Computed values

DFT-PBEsol predicts that HgMg$_{2}$S$_{2}$Se (P3m1) has a theoretical density of 4.402 g/cm³, an average nearest-neighbor distance of 2.489 Å, a cell parameter a of 4.128 Å, a c of 10.03 Å and an average nearest-neighbor distance at the 4-coordinate Mg site of 2.512 Å.
DFT (LDA) predicts that CdSnS$_{2}$ (R3m) (under uniaxial strain of +1.5% in the [1$\bar{1}$00] direction) has a calculated min. direct gap of 0.688 eV.
PBE+D3 gives Li2O (Fm-3m) a CBM effective mass of 0.52 m_0.
MACE-MPA-0 (machine-learned potential) gives Pb2HfNbO6 (P4/mmm) a minimum optical phonon frequency ω$_{min}$ at the Γ point (imaginary modes negative) of -84.52 cm^-1.
mBJ gives Sr$_{2}$ZrSnO$_{6}$ (P4/mmm) a calculated min. direct gap of 5.131 eV.
DFT-r2SCAN predicts that InAlO$_{3}$ (P6$_{3}$/mmc) has a calculated min. direct gap of 3.319 eV.
DFT-PBEsol gives Ga$_{3}$As$_{2}$Sb (I$\bar{4}$m2) (using the Al$_{3}$As$_{2}$Sb cell parameters) a Hill-averaged shear modulus G$_{H}$ of 36.36 GPa, a VRH Young's modulus of 91.23 GPa, a C11 of 116.7 GPa, a C12 of 25.06 GPa, a C13 of 44.65 GPa and a C33 of 95.51 GPa.
DFT-PBE predicts that InGaNAs (I2$_{1}$2$_{1}$2$_{1}$) has a Hill-averaged shear modulus G$_{H}$ of 39.50 GPa, a VRH Young's modulus of 102.1 GPa, a Hill-averaged Poisson ratio of 0.292, a calculated Vickers hardness (empirical relation) of 5.965 GPa, an aggregate compressional wave velocity V$_{P}$ of 4.795 km s⁻¹ and an isotropic aggregate V$_{S}$ of 2.599 km s⁻¹.
DFT-PBE gives LiTl2Bi3Se6 (C2/m) (-0.75% biaxial strain in the (010) plane) an energy difference ΔE with respect to the unstrained lattice of 0.748 meV per atom and a mean in-plane stress (negative in compression) of -0.510 GPa.
DFT-PBE predicts that In$_{2}$AlNAs$_{2}$ (P3m1) has a density of states within about 0.2 eV of the Fermi energy of 0.111 states/eV per atom.
DFT-HSE06 gives a freestanding sheet of CrBr$_{3}$ (in-plane ε$_{xx}$ = ε$_{yy}$ = +1.5%) a valence band maximum below the vacuum level of 7.65 eV.
HSE03 predicts that a sheet of Bi2SSeTe (remark: doubtful) has a valence band maximum below the vacuum level of 6.22 eV.